stack of MoS2, WS2 and WS2 (bottom to top) in AbA BcB CbC stacking, stacking written from the bottom layer up, anion sites capitalized, lattice mismatch fully accommodated by strain
functional: optB86b-vdW
remark: not checked against measurements
VBM energy with the top-side vacuum level set to zero: -5.435 eV
conduction band edge with respect to the vacuum level above the slab: -4.400 eV

5-layer stack of BN in Ab Ca Bc Cb Bc stacking, stacking sequence read from the bottom up, capital letters denote anions
functional: optB86b-vdW
remark: not checked against measurements
VBM energy with the top-side vacuum level set to zero: -6.004 eV
conduction band edge with respect to the vacuum level above the slab: -1.832 eV

4-layer stack of InSe in AbbA BccB AbbA BccB stacking, stacking sequence read from the bottom up, capital letters denote anions
functional: HSE06 on r2SCAN+rVV10 geometries
remark: not checked against measurements
E_VBM − E_vac (top-side vacuum, k at 0.11 of Γ→K): -5.927 eV
fraction of the VBM probability density in layer 1 from the bottom: 14 %
fraction of the VBM probability density in layer 2 from the bottom: 35 %
fraction of the VBM probability density in layer 3 from the bottom: 36 %
fraction of the VBM probability density in layer 4 from the bottom: 15 %
conduction band edge at Γ with respect to the vacuum level above the slab: -4.421 eV

WSe2 (bottom)/MoSSe (top) bilayer with stacking sequence AbA CbC and S-Mo-Se planes in ascending order, stacking written from the bottom layer up, anion sites capitalized, lattice mismatch fully accommodated by strain
functional: LDA
remark: not checked against measurements
VBM energy with the top-side vacuum level set to zero: -4.784 eV
conduction band edge with respect to the vacuum level above the slab: -3.949 eV

5-layer stack of WS2 in AbA BcB CaC AcA CbC stacking, stacking sequence read from the bottom up, capital letters denote anions
functional: rev-vdW-DF2
remark: not checked against measurements
VBM energy with the top-side vacuum level set to zero: -5.435 eV
conduction band edge with respect to the vacuum level above the slab: -4.373 eV

rhombohedral-stacked MoS2 bilayer in the AbA BcB configuration, out-of-plane pressure of 2 GPa, stacking labeled bottom to top, anions in uppercase
functional: LDA
remark: not checked against measurements
VBM energy with the top-side vacuum level set to zero: -5.478 eV
conduction band edge with respect to the vacuum level above the slab: -4.504 eV

4-layer stack of H-MoTe2 in AbA BcB CbC BcB stacking, stacking sequence read from the bottom up, capital letters denote anions
functional: HSE06 on r2SCAN+rVV10 geometries
remark: not checked against measurements
vacuum-aligned VBM at Γ (upper-side vacuum): -5.143 eV
fraction of the VBM probability density in layer 1 from the bottom: 5 %
fraction of the VBM probability density in layer 2 from the bottom: 35 %
fraction of the VBM probability density in layer 3 from the bottom: 47 %
fraction of the VBM probability density in layer 4 from the bottom: 12 %
CBM at 0.60 of Γ→K vs. vacuum (top surface): -3.822 eV

4-layer WSe2 with AbA BaB AbA BaB stacking, stacking sequence read from the bottom up, capital letters denote anions
functional: rev-vdW-DF2
remark: not checked against measurements
VBM energy with the top-side vacuum level set to zero: -5.109 eV
conduction band edge with respect to the vacuum level above the slab: -4.043 eV

monolayer H-MoTe2 on a polar monolayer of CuInP2S6, √3×√3 on 1×1 cells, rotated by 30°, the polar layer strained to fit, the polar layer's dipole away from H-MoTe2, which lies on its side without the Cu
functional: r2SCAN+rVV10
remark: not checked against measurements
valence band maximum relative to the vacuum above (at Γ in the supercell's folded zone): -5.079 eV
fraction of the VBM probability density in layer 1 from the bottom: 0.00 %
fraction of the VBM probability density in layer 2 from the bottom: 100 %
conduction band edge position at the folded-zone centre, referred to the vacuum above the upper surface: -4.466 eV
layer-resolved CBM weight (layer 1, numbered bottom to top): 94 %
layer-resolved CBM weight (layer 2, numbered bottom to top): 6 %

AbC/AcB structure of antiparallel (AP) bilayer PtSe2, in-plane lattice strained +2% along both axes, site letters run upward, cations lowercase and anions uppercase
functional: LDA
remark: not checked against measurements
VBM energy with the top-side vacuum level set to zero: -5.107 eV
conduction band edge with respect to the vacuum level above the slab: -4.788 eV

stack of MoSe2, WSe2 and WSe2 (bottom to top) in AbA BcB CaC stacking, stacking written from the bottom layer up, anion sites capitalized, lattice mismatch fully accommodated by strain
functional: LDA
remark: not checked against measurements
VBM energy with the top-side vacuum level set to zero: -5.184 eV
conduction band edge with respect to the vacuum level above the slab: -4.200 eV

3-layer stack of GaSe in AbbA BccB AbbA stacking, stacking sequence read from the bottom up, capital letters denote anions
functional: rev-vdW-DF2 with spin-orbit coupling
remark: not checked against measurements
E_VBM − E_vac (top-side vacuum, k at 0.14 of Γ→K): -5.479 eV
fraction of the VBM probability density in layer 1 from the bottom: 25 %
fraction of the VBM probability density in layer 2 from the bottom: 50 %
fraction of the VBM probability density in layer 3 from the bottom: 25 %
conduction band edge at Γ with respect to the vacuum level above the slab: -4.353 eV
layer-resolved CBM weight (layer 1, numbered bottom to top): 31 %